First-principles data

clean (100)-oriented TiN surface, W atom (in C5O5W; bonded to 5 C, and to Ti of the surface) of the adsorbed product of the step W(CO)6 → W(CO)5* + CO*, areal coverage of 0.86 per square nanometer
functional: r²SCAN+rVV10
remark: the program warned about the relaxation's electronic state; the product may have lower forms
smallest bonded W–C distance: 1.98 Å
longest W-C bond distance: 2.03 Å
interatomic distance of the W-Ti bond (adsorbate to substrate): 3.21 Å
z coordinate relative to the highest non-hydrogen atom of the slab without adsorbate: 3.2 Å